At the DFT-HSE06 level, a complex of a Si dopant on a Hf site and the O vacancy (SiHf–VO) in monoclinic HfO2 (at the O site with 3 Hf neighbors (average distance 2.08 Å), spin moment 0 μB in the -2 charge state and 1 μB in the -3 charge state, with the -3 charge state in a metastable structure) (remark: it has rearranged away from the named sites; one charge is never the lowest (negative U); such energies were too low in their lab check) shows a vertical photoionisation energy for electron release from charge state -3 of 1.35 eV.